Computed values

Q: What does r2SCAN+rVV10 give for a cubic Co(100)/TiO2(112) [I41/amd] stack (remark: this method failed a lab check: work of separation)?
A: The work per unit area to separate the interface into two free surfaces is 1.23 J m⁻².

Q: What does r2SCAN+rVV10 give for a cubic RuAl(100)/monoclinic Y2Si2O7(010) stack (remark: this method failed a lab check: work of separation)?
A: The work per unit area to separate the interface into two free surfaces is 1.72 J m⁻².

Q: What does r2SCAN+rVV10 give for a rhombohedral NaErS2(0001)/rhombohedral RbErO2(0001) stack, lattice match 2?
A: The work per unit area to separate the interface into two free surfaces is 1.21 J m⁻², the minimum atom–atom distance between film and substrate is 2.33 Å and the interfacial dipole energy is 2.15 eV.

Task: estimate the r2SCAN+rVV10 with HSE06 band edges result for 1L-PtTe2 contacted by NbN(100) (remark: this method failed a lab check: a barrier's change between two contacts, against spectra).
Answer: n-SBH 0.569 eV and p-SBH 0.0821 eV

Q: What does r2SCAN+rVV10 give for an orthorhombic CaTi2O4(001)/tetragonal CuAl2(101) stack?
A: The work per unit area to separate the interface into two free surfaces is 1.55 J m⁻², the minimum atom–atom distance between film and substrate is 1.81 Å and the contact potential difference Φ(CaTi2O4) − Φ(CuAl2) is -1.79 eV.

Q: What does r2SCAN+rVV10 with HSE06 band edges give for the hexagonal In2Se3(10-10)/cubic Ge(110) interface?
A: The VBO (In2Se3 − Ge) is -1.67 eV and the CBO (In2Se3 − Ge) is -0.479 eV.

Task: estimate the HSE06 with r2SCAN's spin-orbit shift result for a vertical MgI2/PbI2 heterostructure of monolayers.
Answer: calculated bandgap of PbI2 2.54 eV and calculated bandgap of MgI2 4.25 eV

Task: estimate the r2SCAN+rVV10 result for F-43m InAs(110) on P63/mmc MoSe2(0001), fit 2.
Answer: work per unit area to separate the interface into two free surfaces 0.252 J m⁻², minimum atom–atom distance between film and substrate 3.28 Å and interfacial dipole energy -0.00808 eV